Calculated properties

| crystal | space group | case | method | remark | result |
|---|---|---|---|---|---|
| cubic CsVF3 | - | neutral F_i defect, 30 atoms per supercell | DFT (PBEsol) | doubtful | net spin moment of the cell 0.002 μB; largest spin moment on one atom 2.361 μB |
| ilmenite-type NaMnCl3 | - | (10-11) slab, film 10.8 angstroms in thickness | r2SCAN+rVV10 | - | electron affinity 2.66 eV |
| Sr2Pt4GaAl3 | C222, No. 21 | Ba_Sr defect, 1/6 substitution | DFT (PBEsol) | - | density of states within about 0.4 eV of the Fermi level 0.498 states/eV per atom |
| Ti4MoIr3 | I4/mmm, No. 139 | neutral Ir_Mo defect, 32 atoms per supercell | r2SCAN+SOC | - | density of states within about 0.4 eV of the Fermi level 0.801 states/eV per atom |